Calculated properties

trichromium silicide contact to silicon(001), with interfacial La by r²SCAN -> interface energy per unit area 1.40 J m⁻²
cubic germanium telluride (100)/aluminum antimonide (110) stack by r2SCAN+rVV10 -> work of interfacial separation 0.65 J m⁻², shortest nearest-neighbour distance across the interface 2.69 Å, potential step due to the interface dipole -0.35 eV
a-Zr0.8Mg0.2O1.8/gallium nitride by dielectric-dependent PBE0 (remark: a learned potential made the glass) -> calculated dielectric film band gap (Eg) 5.876 eV
scandium monosulfide (100)/strontium peroxide (001) stack by r2SCAN+rVV10 -> shortest nearest-neighbour distance across the interface 2.00 Å, potential step due to the interface dipole 0.52 eV
hafnium nitride (100)/tantalum oxynitride (11-1) stack by r2SCAN+rVV10 -> shortest nearest-neighbour distance across the interface 2.06 Å, potential step due to the interface dipole -2.15 eV
Au5Sn contact to SiGe(110) by r2SCAN with HSE06 band edges (remark: this method failed its lab check) -> n-type Schottky barrier 0.86 eV, p-type Schottky barrier 0.18 eV
amorphous Mg0.8Hf0.2O0.87N0.22 on Ge by r2SCAN with hybrid band edges (remark: a learned potential made the glass; this method failed its lab check) -> conduction band discontinuity ΔEc (positive if higher in Mg0.8Hf0.2O0.87N0.22) 1.945 eV, valence band discontinuity ΔEv (positive if higher in Ge) 1.674 eV
P41212 TeO2(100) on I4122 CdAs2(110) by r2SCAN+rVV10 with HSE06 band edges -> valence band discontinuity ΔEv (positive if higher in TeO2) -2.26 eV, conduction band discontinuity ΔEc (positive if higher in TeO2) 0.96 eV